transition-state theory on r2SCAN+rVV10 run on SiO₂(101) surface (α-cristobalite) bearing 4.9 OH/nm² as single silanols, reaction O-H* + SbBr3 → O-SbBr2* + HBr (first ligand exchange), surface supercell of 1.63 nm² (remark: this method missed its lab check on barriers; a higher saddle may lie on the way; the products lie above the transition state) finished: common logarithm of the rate constant in s⁻¹ for the adsorbed reactant to cross the barrier at 300 °C = 6.5, common logarithm of the rate constant in s⁻¹ for the adsorbed reactant to cross the barrier at 400 °C = 7.4